PET-OMat-S (machine-learned potential) run on cubic Li₃Mg (space group Pm3̄m), Pb-on-Li substitution (Pb_Li), 1 in 24 finished: ΔE_sub = -1.19 eV
r²SCAN run on orthorhombic GeMnY (space group Pnma), Mo-on-Mn substitution (Mo_Mn), 1 in 8 (remark: doubtful: it includes the strain energy of another functional's geometry) finished: ΔE_sub = 0.82 eV
r²SCAN+SOC run on Ta2AlC MAX phase (space group P63/mmc), Ag substituting for Ta, 1 in 16 finished: ΔE_sub = 3.28 eV
r²SCAN run on SrCa2Zn2 (space group P4/mbm), Ga substituting for Zn, 1 in 12 finished: ΔE_sub = -0.44 eV
revTPSS run on trigonal AlAs₃GaIn (space group P3m1), Sn-on-As substitution (Sn_As) (next to 1 Al and 3 Ga), 1 in 12 finished: ΔE_sub = 1.50 eV
HSE run on monoclinic As₃In₅P₂ (space group C2), Te-on-P substitution (Te_P), 1 in 6 (remark: doubtful: it includes the strain energy of another functional's geometry) finished: ΔE_sub = 0.76 eV
GGA-PBEsol run on monoclinic S₄Se₄Sn₃Zr (space group C2/m), As-on-S substitution (As_S) (next to 3 Sn), 1 in 8 finished: ΔE_sub = 1.37 eV
HSE run on monoclinic GeSnTe₂ (space group Cm), In-on-Sn substitution (In_Sn) (site 3 of 4), 1 in 12 (remark: doubtful: it includes the strain energy of another functional's geometry) finished: ΔE_sub = 0.05 eV